{"compound": "ordered Hf₀.₂₅Ti₀.₇₅B₂", "space_group": "P6/mmm, no. 191", "method": "MS2", "calculated band gap [eV]": 0.0}